Computed values

| Formula | Symmetry | Method | Remark | ΔE_mix vs. P4/mmm Sr5Bi2O2 and P4/mmm Ca5Bi2O2 [meV atom⁻¹] |
|---|---|---|---|---|
| SrCa4Bi2O2 | #25 | HSE06 | doubtful: it includes the strain energy of another functional's geometry | 9.033 |